First-principles data

Calculations on NbMoS4 (Pm) with r²SCAN yield a minimum ħω_p over polarizations of 0.40 eV, a median-to-maximum ratio of the plasma frequencies along the three principal axes of 0.72, a flat-surface solar absorptance of 66 %, a visible light transmission (VLT) at 10 nm film thickness of 43 %, a quasi-static Q_LSPR (−ε_1/ε_2) at 633 nm of 0.00 and an optical reflectivity at a wavelength of 633 nm of 33 %. Calculations on TlTcO3 (Pm-3m) with r²SCAN yield a chroma √(a*² + b*²) of 25, a perceptual lightness L* of 62, a red–green coordinate a* of 19, a b* of 16, a minimum ħω_p over polarizations of 2.45 eV and a median-to-maximum ratio of the plasma frequencies along the three principal axes of 0.57. With r²SCAN, we obtain for Zr2CSb (P63/mmc) a D_calc of 7.28 g/cm^3, a formation energy with respect to competing phases of 13 meV per atom, an atomisation energy per atom of 6.29 eV per atom and a density of states at the Fermi energy of 0.50 per eV per atom. Calculations on Ho5Pt2Te2 (Cmcm) with HSE (remark: 4f moments left out) yield a total magnetic moment per atom of 0.00 μB/atom. Calculations on RhCu2Ga7 (P4/mnc) with r²SCAN yield a D_calc of 7.79 g/cm^3, a formation energy with respect to competing phases of 28 meV per atom, an atomisation energy per atom of 3.52 eV per atom and a density of states at the Fermi energy of 0.22 per eV per atom. With r2SCAN+rVV10, we obtain for TlIn5S6 (P21/m) a largest eigenvalue of κ_lat (r2SCAN, phonon BTE, T = 300 K) of 0.96 W/(m K). Calculations on Sr3CaPt (Cm) with r²SCAN yield a mean atomic volume of 40.0 Å3/atom. With r2SCAN+rVV10, we obtain for SrCaCd (P4/nmm) a bulk modulus B_0 of 23 GPa. Calculations on GaNbI8 (C2/m) (temperature: 600, bands: hse06, carriers: holes, doping: 19) with strained cells' stresses (r2SCAN+U) yield a longitudinal modulus M passed to AMSET of 9 GPa. With r²SCAN, we obtain for the (021) facet of YSc2S4 (Cmmm) a WF of 4.47 eV. With HSE, we obtain for AgHg2AlSe4 (I-4) a calculated minimum direct energy gap of 0.89 eV, a D_calc of 6.54 g/cm^3 and a formation energy with respect to competing phases of 12 meV per atom. With r²SCAN, we obtain for CsCeSiSe4 (P212121) (remark: the magnetic order is undecided) a largest site-resolved magnetic moment of 1.02 Bohr magnetons and a J_s of 0.05 T. With r²SCAN, we obtain for ScCuSi (P-62m) a mean imaginary relative permittivity ε″ due to interband transitions in the 800–2500 nm range of 24.6, a mean absorption cross section per unit volume of a small sphere in water at wavelengths from 700 to 1350 nm of 4.4 μm² per μm³ and a mean absorption cross section per unit volume of a small sphere in water at wavelengths from 400 to 700 nm of 12.9 μm² per μm³. With r2SCAN+U+rVV10, we obtain for Cu3MgV4O14 (P1) a bulk modulus B_0 of 65 GPa. Calculations on the (102) facet of MgTiIn2 (P4/mmm) with r2SCAN+rVV10 yield a surface energy of 0.92 J m-2. With r2SCAN+rVV10, we obtain for the (0001) facet of Co3InSn2 (P6/mmm) a surface energy of 1.44 J m-2. With r²SCAN, we obtain for BaMg2Sb2O8 (R-3) a formation energy from the elements of -2.18 eV per atom. Calculations on CsNaAg2Te2 (P-3m1) with DD-r2SCANH with spin-orbit coupling yield a smallest vertical gap relative to the band gap E_g, both from DD-r2SCANH of 0.00 eV. With r²SCAN, we obtain for the (010) facet of Sc2Ge3 (Immm) a surface energy of 0.89 J m-2. With G0W0 with spin-orbit coupling, we obtain for YAl2N3 (Cmc21) a calculated electronic band gap of 3.93 eV. Calculations on Ca2Zr3O8 (C2/m) with an optimally tuned hybrid (PBE-based) yield a tuned amount of Fock exchange in the short range of 26.2 % and a spread of the WF selected for tuning of 1.12 Å². With r2SCAN+rVV10, we obtain for As2Te3 (P21/c) a rigidity modulus of 13 GPa and a Young's modulus of 31 GPa. With r²SCAN, we obtain for Sr5Nb3O13 (P63/m) (remark: without LO-TO splitting) a highest phonon wavenumber at q = 0 (without LO–TO splitting) of 855 cm-1. Calculations on Sr3Ta2O8 (I41/a) with r²SCAN yield a D_calc of 6.64 g/cm^3, a formation energy with respect to competing phases of 66 meV per atom and an atomisation energy per atom of 6.63 eV per atom. With HSE, we obtain for monoclinic Cu2GeS3 (temperature: 300) a largest eigenvalue of the κ_l tensor at 300 K (HSE06 + BTE) of 4.44 W/(m K), a mean lattice contribution to the thermal conductivity at 300 K with all elements monoisotopic (Boltzmann equation, HSE06) of 3.90 W/(m K), a four-phonon scattering rate normalized to the total rate for heat-carrying phonons at 300 K (BTE at the HSE06 level) of 12.9 %, a κ-weighted median phonon MFP (HSE06, BTE, 300 K) of 112.3 nm, a lattice contribution to the a-axis thermal conductivity at 300 K (HSE06 + BTE) of 4.14 W/(m K) and a κ_L along b at 300 K (BTE, HSE06) of 3.71 W/(m K). Measurements on it find a thermal conductivity of 1.2 W/(m K) (polycrystal, 298 K). Calculations on V5GaC2 (P63/mmc) with r2SCAN+rVV10, for the best-conducting or the mean polarisation (remark: above a zero of ε1 at 0.83 eV that is too damped to count) yield a ħω_p of the lowest plasmon (most conductive polarisation or polarisation average) of 13.34 eV. Calculations on the (100) surface of LaOS (Cmce) with r²SCAN yield a surface energy of 0.67 J m-2. Calculations on Ba3Ge2B6O16 (P-1) with HSE yield a calculated minimum direct energy gap of 6.43 eV. Calculations on the (101) facet of ScAsTe (Pnma) with r2SCAN+rVV10 yield an ionisation energy of 4.44 eV. Calculations on the (131) facet of Mg5CdS6 (C2/m) with r²SCAN yield a surface energy of 0.47 J m-2. Calculations on Zr3GaC4 (Pm-3m) with r2SCAN, for the best-conducting or the mean polarisation (remark: above a zero of ε1 at 1.78 eV that is too damped to count) yield a ħω_p of the lowest plasmon (most conductive polarisation or polarisation average) of 18.55 eV. Calculations on La3HgO (Pm-3m) with r²SCAN yield a mean atomic volume of 25.8 Å3/atom.